[RPBE//rev-vdW-DF2] reaction AlH3(N(CH3)3)* → AlH3* + N(CH3)3* on Al/Ni-terminated NiAl(110) precovered with 8.5 CO per nm², 0.94 nm² surface supercell (remark: only an estimate, as no saddle converged; the clean surface's value is doubtful): energy of the transition state less that on the clean surface, both relative to the gas = 1.87 eV
[TASK] hydrogen interstitial (H_i) in the vicinity of the SiO2–4H-SiC(1-100) interface, 2.0 Å into the 4H-SiC from interface 1, bonded to 1 C + 1 Si at charge +1, bonded to 1 C at charge -1 (remark: one site in one model; the same calculation in HSE06 missed its lab check): transition level above valence band of 4H-SiC (+1/-1) = 1.29 eV